Calculated properties

- Nb4VGe [Amm2]: GGA-PBEsol (remark: doubtful: the cell and its end members may not have kept one structure) energy of mixing from V5Ge and Nb5Ge in the Cmmm structure 35.06 meV/atom
- V2Nb3Ge [Cmmm]: LDA (remark: doubtful: it includes the strain energy of another functional's geometry) energy of mixing from V5Ge and Nb5Ge in the Cmmm structure 60.17 meV/atom